{"formula": "Al₂O₃ (amorphous, 7.2 surface F per nm²)", "case": "surface O atom (bonded to 2 Al; 2.3 Å below the adsorbate-free surface's top heavy atom) beside reacted InMe3 (split into C2H6In (on F) and CH3 (on Al)), surface coverage 0.90 nm⁻²", "xc": "r²SCAN+rVV10", "remark": "one small patch, and a learned potential made the glass; the surface is metastable, as it has a lower form; other products may be lower", "shortest bond length O-Al [Å]": 1.69, "longest bond length O-Al [Å]": 1.75}